| formula | case | functional | remark | initial-state O 1s core-level shift (CLS) from the mean O binding energy in the defect-free film [eV] | O 1s BE shift (initial state only, same atom, defective minus pristine) [eV] |
|---|---|---|---|---|---|
| amorphous In-Ga-Zn oxide (In:Ga:Zn = 1:4:1) | O atom (bonded to 3 Ga; 3.56 Å from the defect) at interstitial H (charge -1; as a hydroxyl; nearest metals Ga at 2.3 Å, Ga at 2.5 Å, Ga at 2.5 Å, Ga at 2.6 Å and Ga at 2.7 Å) | r²SCAN | not checked against measurements; a learned potential made the glass; it may ionize in a larger cell; metals trap two of the electrons, and in HSE06 such forms are almost never as stable as charge +1; without the cell's charged background, about 0.2 eV higher per unit of positive charge; with the core hole its sign may differ | 0.08 | 0.11 |